compound; space group; case; functional; remark; result
ordered Ga₀.₈Al₀.₂As; #44; uniaxially strained by +1.5% along [010]; r2SCAN meta-GGA; -; mean atomic volume 23 Å^3/atom
Ba2BiTaO6; P4/mmm; at 16 GPa; TPSS; -; electronic DOS in a window of about ±0.2 eV centered on the Fermi energy 0.116 states/eV per atom
LiAgTa₂O₆; #146; -; SevenNet-l3i5 (machine-learned potential); -; "c44 47.88 GPa; Poisson's ratio (Hill) 0.278; speed of sound (longitudinal, polycrystalline) 4.737 km/s; transverse elastic wave velocity in the polycrystal 2.628 km/s; Debye temperature (elastic) 381.9 K"
CdI2-type MgI2; P-3m1; -2% biaxial strain in the (0001) plane; DFT (PBE); -; calculated VBM–CBM gap 3.4 eV
VCrN₂; #123; -; SevenNet-l3i5 (machine-learned potential); -; lowest Γ-point phonon frequency excluding acoustic modes (imaginary reported as negative) -168.9 cm-1
B2NP; P-6m2; at 3 GPa; r²SCAN+rVV10; -; electron effective mass m* 0.11 m₀
1:2 ordered perovskite Ba₃MgNb₂O₉; -; -3.6% strain along the [0001] axis, no transverse cell relaxation; SevenNet-l3i5 (machine-learned potential); -; "elastic strain energy 14.75 meV atom⁻¹; uniaxial stress (+ tensile, − compressive) -9.554 GPa"
NbSnS4; C2/m; -; DFT (PBE); doubtful: it includes the strain energy of another functional's geometry; formation enthalpy -0.6 eV/atom